An H atom (neighbours Zn at 1.70 Å (which has 3 O), In at 1.93 Å (4 O); nearest O at 2.88 and 2.98 Å) at an O vacancy holding one H (charge +1; as H on metal; the missing O was bonded to 1 In and 2 Zn; nearest metals Zn at 1.9 Å, In at 1.9 Å, Zn at 2.4 Å, In at 3.4 Å and In at 3.5 Å) in amorphous In-Zn oxide (In:Zn = 2:1) was studied in LAK on r2SCAN geometries (remark: such values missed their lab check, which had only other elements; a learned potential made the glass), where its ²H quadrupole coupling C_Q (eQV_zz/h) equals 0.070 MHz and its EFG asymmetry parameter η equals 0.12.